Ti₂NbB₄ (titanium niobium boride) in Pmm2 by DFT (r2SCAN) → r2SCAN resistivity of a square wire of width 8 nm at 300 K 27.0 micro-ohm cm
Ti3B4C in R-3m by DFT (r2SCAN) → E_form -1.1 eV per atom
lithium peroxide in P-1 by DFT (r2SCAN) → mass density 2.30 g/cm3, energy relative to the most stable decomposition products 33 meV atom⁻¹, cohesive energy 3.70 eV per atom [experimental value: Li2O2 (P63/mmc): density 2.31 g/cm³]
K2Mo3S3 in P-6m2 by r2SCAN+rVV10 → atomic volume 22 Å³/atom